Simulation summary

formula; space group; method; remark; ΔE_mix vs. Pm-3m WO3 and Pm-3m MoO3 [meV atom⁻¹]
MoW2O9; P-3m1, trigonal; GGA-PBE; doubtful: it includes the strain energy of another functional's geometry; 1.785